DFT results

## CsNa2BO3 (Pmmn), (010) surface, ending in Na over CsBO3, from the bulk band edges
r2SCAN results
electron affinity: -1.98 eV

## Ag2AsPSe4 (P1), (1 -1 0)-oriented surface, Se termination above P, Se and Ag, from the bulk band edges
HSE06 results
electron affinity: 4.54 eV

## LaCu2O4 (I41/a), (2 1 1)-oriented surface, Cu termination above O, from the bulk band edges
r2SCAN results
electron affinity: 4.36 eV

## Li4TeO5 (P-1), (-1 1 1)-oriented surface, Li termination above Li and O, from the bulk band edges
HSE06 results
electron affinity: 2.25 eV